## Ca-substituted perovskite SrTiO<sub>3</sub> (4 Ca on Sr sites per 8 formula units), single SQS, (111) film under +2% biaxial strain, space group P1
r2SCAN+rVV10 results
remark: not checked against measurements; the perovskite cell's tilts and polarity may come from its cation order
elastic strain energy relative to the stress-free state: 53.7 meV per formula unit